When gaseous GaHMe2 (name: hydridodimethylgallium) is calculated with ωB97M-V//ωB97X-D3(BJ), the change in the cation's energy on relaxing from the neutral's geometry is -0.94 eV.

When the reaction CH2CH* → C2H2* + H* on Si-terminated NbSi2(10-12) is calculated with rev-vdW-DF2 (remark: the barrier may be far too high, as the path may not begin at the reactant's lowest pose), the C-H distance in the transition state (breaking bond) is 1.47 Å, the magnitude of the transition state's imaginary frequency (rigid slab) is 727 cm-1, the net Bader charge on the adsorbate in the transition state is -1.68 e and the zero-point correction to the forward barrier is -0.14 eV.

We ran r²SCAN+rVV10 on the clean p(2×2)-reconstructed Si(100) surface with asymmetric (buckled) dimers after uptake of 5.1 HF/nm² (surface unit cell of 1.18 nm²) (remark: a rebuilt layer, which a real surface needn't reach; this method missed its lab check on level shifts) and found that its highest occupied level of the slab (relative to vacuum) is -5.79 eV and its lowest unoccupied level of the slab (relative to vacuum) is -4.39 eV.

We ran DFT-LDA on wurtzite AlN with Ca on 16.7% of the cation sites and Si on 16.7% of the cation sites (stress-free, one quasi-random Al32Ca8Si8N48 cell, single domain) (remark: not checked against measurements; functionals disagree widely) and found that its piezoelectric constant e33 is 1.32 C/m².

When the 24 In atoms in amorphous InGaZnO4 (quenched sample no. 1, free of defects) is calculated with r²SCAN (remark: such values missed their lab check, which had only other elements; a learned potential made the glass), the mean size of the quadrupole coupling C_Q of ¹¹⁵In (over all) is 214 MHz, the mean size of the quadrupole coupling C_Q of ¹¹⁵In (over the 16 bonded to 5 O) is 236 MHz and the mean size of the quadrupole coupling C_Q of ¹¹⁵In (over the 8 bonded to 6 O) is 170 MHz.

When polar orthorhombic (Pca2_1) HfO2, Al on 6.25% of cation sites, Ce on 3.12% of cation sites, compensating O vacancies on 1.56% of O sites (fully relaxed, single Hf29Al2CeO63 SQS) is calculated with r²SCAN, the mean static permittivity (at fixed strain) is 23.1, the static permittivity along the long axis a (at fixed strain) is 19.7, the static permittivity along b (at fixed strain) is 24.9 and the static permittivity along the polar axis c (at fixed strain) is 24.8.

We ran ωB97M-V/SMD//B3LYP-D4 on Ge-H oxidation of the Ge model cluster GeH2(GeH3)-H by HO2⁻(aq) (concerted oxidation with 3 additional explicit waters, etchant concentration 1 mol L⁻¹) (remark: this method missed its lab check; B3LYP-D4 and ωB97M-V disagree, so the saddle may be misplaced; probably too high, as this functional overestimates saddles with a long O-O bond; ωB97M-V's barriers for Ge and SiGe are far above those from measured etch rates) and found that its gas-phase electronic part of the Gibbs energy barrier at 25 °C is 95.5 kJ/mol, its continuum solvation part of the Gibbs energy barrier at 25 °C is 2.2 kJ/mol, its zero-point part of the Gibbs energy barrier at 25 °C is -3.7 kJ/mol, its thermal enthalpy part of the Gibbs energy barrier at 25 °C is 2.0 kJ/mol and its entropic (-TΔS) part of the Gibbs energy barrier at 25 °C is 43.9 kJ/mol.

When gaseous HfH(NMe2) (name: (dimethylamido)hydridohafnium) is calculated with binary-encounter-Bethe (BEB) theory on Hartree-Fock orbitals with an ωB97M-V threshold (remark: not checked against measurements; Hartree-Fock's electronic state may differ from DFT's; the spin-orbit correction may lower a closed shell slightly too much), the peak total electron-impact ionization cross section is 13.8 Å² and the electron energy at the peak of the ionization cross section is 64 eV.

When the Ca + Zr system (two neutral atoms in free space) (for the lowest-energy unrestricted determinant found) is calculated with scalar-relativistic CCSD(T) (remark: unlike r2SCAN's), the net number of unpaired spins (0.8 Å apart) is 0.00, the net number of unpaired spins (1 Å apart) is 2, the net number of unpaired spins (1.8 Å apart) is 0.00 and the net number of unpaired spins (2 Å apart) is 0.00.

We ran transition-state theory on ωB97M-V//r²SCAN+rVV10 on bis(ethylcyclopentadienyl)ruthenium adsorbed on a full inhibitor layer of butylamine (bound by BuNH2 → C4H11N*; 1.7 per nm²) on amorphous Si3N4 film surface with NH2 and NH site densities of 4.3 and 4.3 nm⁻², respectively (1.16 nm² surface unit cell, gas-phase pressure of 10 Pa) (remark: not checked against measurements; one patch of a glass that a learned potential made; the reference layer relaxed to a lower form; the slab has a lower form; with estimated vibrations) and found that its log10 of the equilibrium fractional coverage by the intact molecule, ignoring reactions (250 °C) is -2.8.

When a Bi-on-Zr substitution (BiZr) in ferroelectric orthorhombic ZrO2 is calculated with HSE (remark: spin-orbit coupling matters here, and is left out; the host's gap may be too narrow; this method missed its lab check), the transition level above valence band (+1/-1) is 1.95 eV and the transition level below conduction band (+1/-1) is 3.58 eV.

When adsorbed HI on amorphous HfO2 at an OH coverage of 6.7 groups per nm² (coverage 0.84 per nm², reacted: split into I (on Hf) and H (on O), 1 I-H bond opened) is calculated with r²SCAN+rVV10 (remark: not checked against measurements; one small patch, and a learned potential made the glass; other products may be lower), the reactive adsorption energy from the gas (negative if exothermic) is -1.54 eV.